Simulation summary

DFT-PBEsol run on Sc4ZrTiIn6 (I4/mmm) finished: spin polarization P close to the Fermi level = 15.53 %, largest atomic spin magnetic moment = 0.360 Bohr magnetons
AM05 run on FeIr7 (Fm-3m), under 10 GPa pressure (remark: not the ground state) finished: spin polarization P close to the Fermi level = 24.02 %, largest atomic spin magnetic moment = 2.391 Bohr magnetons
DFT (LDA) run on Re3Se4Te2 (P-3m1) (remark: doubtful) finished: spin polarization P close to the Fermi level = 37.42 %, largest atomic spin magnetic moment = 0.591 Bohr magnetons
DFT-HSE06 run on WCu5 (R32) finished: spin polarization P close to the Fermi level = 5.20 %, largest atomic spin magnetic moment = 1.064 Bohr magnetons